scalar-relativistic MP2 gives a neutral Ti atom interacting with a neutral Cu atom in vacuum (lowest state found, E(AB) − E(A) − E(B)) (remark: not checked against measurements) an E_int at R = 0.5 Å of 1116.2 eV, an E_int at R = 0.6 Å of 576.8 eV, an E_int at R = 0.7 Å of 321.0 eV, an E_int at R = 0.8 Å of 190.4 eV, an E_int at R = 0.9 Å of 116.9 eV and an E_int at R = 1 Å of 71.93 eV.